AsNS2F6 in No. 12, at 0.5 GPa by rVV10 => cell volume per atom 15.2 Å³ per atom
Al3BP4 in No. 115 by DFT (r2SCAN) => bulk elastic modulus 102 GPa
TaZrSeTe3 in No. 156, under biaxial strain of +0.5% in the (0001) plane by rVV10 => calculated VBM–CBM gap 0.00 eV
ordered Zr0.25Ti0.75Zn in No. 99 by PET-MAD-S 1.6 (machine-learned potential) => E_form -0.17 eV/atom
PbFCl-type LaSeF by DFT (LDA) => bulk elastic modulus 99 GPa
AlB2-type HfB2, [11-20] axis strained uniaxially by +3% by hybrid DFT (HSE06) => near-Fermi-level density of states (DOS, window half-width ≈ 0.2 eV) 0.091 states/eV per atom, elastic strain energy 15.82 meV atom⁻¹, σ (uniaxial, tension positive) 16.81 GPa
AgAuLiLa in No. 160, at the lattice parameters of LaPdAuAg by HSE03 => near-Fermi-level density of states (DOS, window half-width ≈ 0.2 eV) 0.809 states/eV per atom, mean Fermi speed 2.939 10⁵ m/s
ordered Mg0.25Hg0.75Te in No. 115 by HSEsol => calculated E_g (direct) 0.539 eV
NaAuF2 in P63/mmc by DFT (r2SCAN) => hole effective mass (harmonic mean over directions) 1.478 m₀, median of the energy distribution of optical transitions 4.918 eV
TiAg2STe2 in No. 36 by hybrid DFT (HSE06) (remark: doubtful: a reported test of magnetic order or of stability may not show what is said of it) => calculated VBM–CBM gap 0.47 eV
CoScC2 in No. 38 by DFT-PBEsol => cell volume per atom 10.2 Å³ per atom
SnAg2CdS4 in No. 82 by PET-OMat-S (machine-learned potential) (remark: without LO-TO splitting) => maximum zone-center phonon frequency (no LO-TO splitting) 309 cm^-1
SnAl2ZnN4 in No. 82 by DFT-PBEsol => E_form -0.75 eV/atom
ordered Rb0.5Na0.5Mg0.5Zn0.5As in No. 25 by hybrid DFT (HSE06) => E_mix (ref. RbNaMg2As2 and RbNaZn2As2, both P4mm) -6.987 meV atom⁻¹
RhMo2Ti3 in No. 123 by DFT (r2SCAN) => crystal density 7.922 g/cm3, mean distance to the closest neighbouring atom 2.706 angstrom, lattice constant a 3.118 angstrom, cell parameter along the c axis 9.455 angstrom, ⟨d_NN⟩ (Ti site, 14-fold coordination) 2.889 angstrom
Hf2CS MAX phase by revTPSS => cell volume per atom 14.6 Å³ per atom